Calculated properties

ReLa2O5 (#85) by GGA-PBEsol -> energy of formation -2.87 eV per atom
AlScYN3 (#156) by GGA-PBE -> hole mass (harmonic mean over directions) 0.422 m_e
WS2, freestanding sheet, isotropic in-plane strain of +3% by HSE06@PBE -> computed band gap 1.64 eV
SnTiMg4O8 (#216) by PBE+U -> hole mass (harmonic mean over directions) 1.034 m_e
AgAl (P-6m2) by r²SCAN+rVV10 -> resistivity times mean free path, ρλ (in the basal plane) 13.62 10⁻¹⁶ Ω m², resistivity times mean free path, ρλ (along c) 12.74 10⁻¹⁶ Ω m²
GaFeBa2F9 (#4) by PBE+U -> volume 15.6 Å³ per atom
Ge3Si (#12), biaxially strained by -1% in the (001) plane by PET-MAD-S 1.6 (machine-learned potential) -> energy relative to the unstrained cell 1.804 meV/atom, mean in-plane stress, positive in tension -1.377 GPa
fcc Cd by GGA-PBEsol -> density of states within about 0.2 eV of the Fermi level 0.358 states/eV per atom, elastic constant C11 84.69 GPa, elastic constant C12 45.72 GPa, elastic constant C44 -0.80 GPa